{"formula": "hexagonal lanthanum sesquioxide", "sg": "P-3m1", "case": "defect pair of an O self-interstitial and Si replacing La (O_{i}–Si_{La}), charge -1, 4-fold O site, C1 site symmetry slightly distorted from Cs", "xc": "PBEsol at r²SCAN's lattice", "remark": "the structure may be metastable in r2SCAN", "average Si–O bond length over 4 bonds to the defect Si [Å]": 1.675}
{"formula": "titanium monosilicide (TiSi)", "sg": "Pnma", "case": "dissolved Au, rich limits from the elemental reference phases or the onset of spontaneous vacancy formation, neglecting secondary compound phases", "xc": "RPBE on r²SCAN geometries", "remark": "not checked against measurements", "activation energy for interstitial diffusion at equilibrium under Ti-rich conditions, referenced to the most stable site [eV]": 6.10, "activation energy for interstitial diffusion at equilibrium under Si-rich conditions, referenced to the most stable site [eV]": 4.62}
{"formula": "an extra Zr atom in amorphous W64B20N16", "case": "relaxed from the largest voids, mean over sites", "xc": "r2SCAN meta-GGA", "remark": "not checked against measurements; a learned potential made the glass", "insertion energy relative to bulk Zr [eV]": -0.39}
{"formula": "otherwise H-passivated 4H-SiC(0001) surface with bilayer-high steps", "case": "reaction CH3Cl(g) → CH3* + Cl* (dissociative adsorption) at two neighbouring atoms of a step's edge (bare C and bare C), surface cell area 2.62 nm²", "xc": "HSE06-D3(BJ)//r²SCAN+rVV10", "remark": "not checked against measurements", "adsorption energy before reaction (negative if bound) [eV]": -0.32, "reaction energy relative to the separated reactants [eV]": -2.99}